Simulation summary

Crystal	System	Method	Remark	ΔBE(O 1s) relative to the O mean in the defect-free film [eV]
low-density amorphous InGaZnO4 (5.24 g/cm³)	O atom (neighbours Zn at 1.93 Å (which has 3 O), Zn at 1.97 Å (4 O), In at 2.11 Å (5 O), Zn at 2.26 Å (4 O); 3.2 Å from the defect) at interstitial H (charge -1; as H on metal; nearest metals Zn at 1.7 Å, Zn at 1.8 Å, In at 3.1 Å, In at 3.4 Å and Zn at 3.7 Å)	r2SCAN ΔSCF	not checked against measurements; a learned potential made the glass; the structure isn't a minimum in HSE06; usually not the lowest form at this charge; includes a lasting rearrangement of the glass; without the cell's charged background, about 0.2 eV higher per unit of positive charge	-0.28